Computed values

Q: What does r2SCAN meta-GGA give for Zr2MoN2 (P4/nmm) (spin-orbit: if heavy)?
A: The phonon-limited resistivity at 300 K along the best direction is 13.41 μΩ cm, the ratio of the highest to the lowest resistivity by direction is 14.91, the phonon-limited resistivity at 77 K by Ziman's formula in r2SCAN, with any correction for spin-orbit coupling is 1.80 μΩ cm, the rise of the phonon-limited resistivity with temperature at 300 K in r2SCAN, with any correction for spin-orbit coupling is 0.426 % per K, the Drude lifetime of the electrons at 300 K in r2SCAN, with any correction for spin-orbit coupling is 8.4 fs and the plasma energy in r2SCAN, with any correction for spin-orbit coupling is 5.48 eV.

Q: What does r2SCAN meta-GGA give for SrCoAl4 (Pmma) (spin-orbit: if heavy)?
A: The phonon-limited resistivity at 300 K along the best direction is 18.13 μΩ cm, the ratio of the highest to the lowest resistivity by direction is 1.90, the phonon-limited resistivity at 77 K by Ziman's formula in r2SCAN, with any correction for spin-orbit coupling is 2.57 μΩ cm, the rise of the phonon-limited resistivity with temperature at 300 K in r2SCAN, with any correction for spin-orbit coupling is 0.390 % per K, the Drude lifetime of the electrons at 300 K in r2SCAN, with any correction for spin-orbit coupling is 15.6 fs and the plasma energy in r2SCAN, with any correction for spin-orbit coupling is 3.63 eV.

Task: estimate the r2SCAN meta-GGA result for ScGeSi (Cmcm) (spin-orbit: if heavy).
Answer: phonon-limited resistivity at 300 K along the best direction 15.88 μΩ cm, ratio of the highest to the lowest resistivity by direction 2.36, phonon-limited resistivity at 77 K by Ziman's formula in r2SCAN, with any correction for spin-orbit coupling 2.64 μΩ cm, rise of the phonon-limited resistivity with temperature at 300 K in r2SCAN, with any correction for spin-orbit coupling 0.379 % per K, Drude lifetime of the electrons at 300 K in r2SCAN, with any correction for spin-orbit coupling 7.6 fs and plasma energy in r2SCAN, with any correction for spin-orbit coupling 5.44 eV

Q: What does r2SCAN meta-GGA give for Sc2NS (P6_3/mmc) (spin-orbit: if heavy)?
A: The phonon-limited resistivity at 300 K along the best direction is 18.98 μΩ cm, the ratio of the highest to the lowest resistivity by direction is 8.44, the phonon-limited resistivity at 77 K by Ziman's formula in r2SCAN, with any correction for spin-orbit coupling is 1.35 μΩ cm, the rise of the phonon-limited resistivity with temperature at 300 K in r2SCAN, with any correction for spin-orbit coupling is 0.450 % per K, the Drude lifetime of the electrons at 300 K in r2SCAN, with any correction for spin-orbit coupling is 12.3 fs and the plasma energy in r2SCAN, with any correction for spin-orbit coupling is 3.85 eV.

Task: estimate the r2SCAN meta-GGA result for Na4Ca2LaN2 (P-3m1) (spin-orbit: if heavy).
Answer: phonon-limited resistivity at 300 K along the best direction 4.80 μΩ cm, ratio of the highest to the lowest resistivity by direction 170.41, phonon-limited resistivity at 77 K by Ziman's formula in r2SCAN, with any correction for spin-orbit coupling 1.19 μΩ cm, rise of the phonon-limited resistivity with temperature at 300 K in r2SCAN, with any correction for spin-orbit coupling 0.364 % per K, Drude lifetime of the electrons at 300 K in r2SCAN, with any correction for spin-orbit coupling 41.9 fs and plasma energy in r2SCAN, with any correction for spin-orbit coupling 4.03 eV

Task: estimate the DFT (PBEsol) result for TiMnFeSi (F-43m).
Answer: phonon-limited resistivity at 300 K along the best direction 25.87 μΩ cm

Q: What does DFT (PBEsol) give for LiPdGa2 (Fm-3m)?
A: The phonon-limited resistivity at 300 K along the best direction is 9.95 μΩ cm, the ratio of the highest to the lowest resistivity by direction is 1.00, the phonon-limited resistivity at 77 K by Ziman's formula is 1.88 μΩ cm, the rise of the phonon-limited resistivity with temperature at 300 K is 0.355 % per K, the Drude lifetime of the electrons at 300 K is 9.7 fs and the plasma energy in PBEsol is 7.14 eV.

Task: estimate the r2SCAN meta-GGA result for ScTiB4 (Pmmm) (spin-orbit: if heavy).
Answer: phonon-limited resistivity at 300 K along the best direction 7.80 μΩ cm, ratio of the highest to the lowest resistivity by direction 1.33, phonon-limited resistivity at 77 K by Ziman's formula in r2SCAN, with any correction for spin-orbit coupling 0.24 μΩ cm, rise of the phonon-limited resistivity with temperature at 300 K in r2SCAN, with any correction for spin-orbit coupling 0.547 % per K, Drude lifetime of the electrons at 300 K in r2SCAN, with any correction for spin-orbit coupling 24.2 fs and plasma energy in r2SCAN, with any correction for spin-orbit coupling 4.84 eV